r2SCAN+rVV10 run on Sr5P2O2 [P42/mbc] finished: net spin moment = 0.00 Bohr magnetons per atom
PBEsol run on V8Ti [P-3m1, no. 164] finished: net spin moment = 0.00 Bohr magnetons per atom
r2SCAN run on ZrSc2MgO6 [R3, no. 146] finished: net spin moment = 0.00 Bohr magnetons per atom
r2SCAN run on Zn2GaSbN4 [I-4] finished: net spin moment = 0.00 Bohr magnetons per atom
r2SCAN+U run on PtCoBaO4 [P-1, no. 2] (remark: the magnetic order is undecided) finished: net spin moment = 0.00 Bohr magnetons per atom
HSE06 run on SmMn2InSi2O10 [C2] (remark: 4f moments left out) finished: net spin moment = 0.00 Bohr magnetons per atom
r2SCAN run on Sn2SrO5 [Cmmm, no. 65] finished: net spin moment = 0.00 Bohr magnetons per atom
r2SCAN+rVV10 run on Mn2Y2Te5 [P-4m2, no. 115] (remark: the magnetic order is undecided) finished: net spin moment = 0.14 Bohr magnetons per atom
r2SCAN run on BaGa3SbO5 [P21] finished: net spin moment = 0.00 Bohr magnetons per atom
r2SCAN run on ZnSrTe2 [P212121, no. 19] finished: net spin moment = 0.00 Bohr magnetons per atom
r2SCAN run on WMgBaO5 [P21/c, no. 14] finished: net spin moment = 0.00 Bohr magnetons per atom
r2SCAN run on Co3C2 [P4/mbm, no. 127] finished: net spin moment = 0.98 Bohr magnetons per atom
r2SCAN+rVV10 run on Si2Se3 [P63/mmc, no. 194] finished: net spin moment = 0.00 Bohr magnetons per atom
r2SCAN run on AlGe3N5 [Cc, no. 9] finished: net spin moment = 0.00 Bohr magnetons per atom
r2SCAN run on ordered Nb3Mn3ZnGe0.5Si1.5 [P-6, no. 174] finished: net spin moment = 0.93 Bohr magnetons per atom
r2SCAN run on Be2GeON2 [Pmc21] finished: net spin moment = 0.00 Bohr magnetons per atom
r2SCAN+rVV10 run on Ge2SiS6 [I-42d, no. 122] finished: net spin moment = 0.00 Bohr magnetons per atom
r2SCAN+rVV10 run on In3Co3P4 [P21, no. 4] finished: net spin moment = 0.00 Bohr magnetons per atom
r2SCAN+rVV10 run on ScCoBi7 [C2/m] (remark: the magnetic order is undecided) finished: net spin moment = 0.14 Bohr magnetons per atom
r2SCAN+rVV10 run on ZnInPTe [P3m1] finished: net spin moment = 0.00 Bohr magnetons per atom
r2SCAN run on RuCrSrBaO6 [P63mc, no. 186] finished: net spin moment = 0.40 Bohr magnetons per atom
r2SCAN run on Bi3Pd2YSr [P-4m2, no. 115] finished: net spin moment = 0.00 Bohr magnetons per atom
r2SCAN run on TaHf2C2N [P63/mmc, no. 194] finished: net spin moment = 0.00 Bohr magnetons per atom
r2SCAN run on GaPt3Ru3 [P4/nmm, no. 129] (remark: the magnetic order is undecided) finished: net spin moment = 0.00 Bohr magnetons per atom
r2SCAN run on cryolite-type NiNa3F6 (remark: the magnetic order is undecided) finished: net spin moment = 0.10 Bohr magnetons per atom
r2SCAN run on Ca7B2 [P4/mmm, no. 123] (remark: the magnetic order is undecided) finished: net spin moment = 0.02 Bohr magnetons per atom
r2SCAN run on GeRuO4 [Cmcm, no. 63] finished: net spin moment = 0.00 Bohr magnetons per atom
r2SCAN+rVV10 run on HfAl2Te5 [Pnma, no. 62] finished: net spin moment = 0.00 Bohr magnetons per atom
r2SCAN run on Sr2Ge2Si [Immm] finished: net spin moment = 0.00 Bohr magnetons per atom
r2SCAN run on Sc2Ca2O5 [Pnma, no. 62] finished: net spin moment = 0.00 Bohr magnetons per atom
r2SCAN+rVV10 run on Y4FeAs4O [Pmmn] finished: net spin moment = 0.00 Bohr magnetons per atom
PBEsol run on Mo2NiLiN4 [Pbcm, no. 57] finished: net spin moment = 0.00 Bohr magnetons per atom